WIr2Pt4 (C2/m); r2SCAN; elastic constant (C46) 4.4 GPa